Within r2SCAN meta-GGA, cubic Ni6 O8 Si1(210) [#225] is found to have a γ$_{surf}$ of 1.6 J/m².